Computed values

[r2SCAN+rVV10] trigonal Ba₆N₃Br₂Cl (P3̄m1): average Bader volume of Ba = 27.6 Å³, average Bader volume of N = 21.6 Å³, average Bader volume of Br = 38.0 Å³, average Bader volume of Cl = 33.2 Å³